Computed values

| compound | space group | functional | remark | formation energy [eV per atom] |
|---|---|---|---|---|
| hexagonal Cd2InN | P63/mmc | LDA | doubtful: it includes the strain energy of another functional's geometry | 0.36 |
| Nb3W5 | C2 | HSE06 | doubtful: it includes the strain energy of another functional's geometry | -0.06 |